Calculations on ordered Hf0.75Zr0.25O2 [#2] with PBEsol0 yield a calculated band-gap energy of 6.82 eV. With PET-OMAD-S (machine-learned potential), we obtain for Sn3Si5C4Ge4 [#156] (under 5 GPa) a cell volume per atom of 16.6 A^3/atom.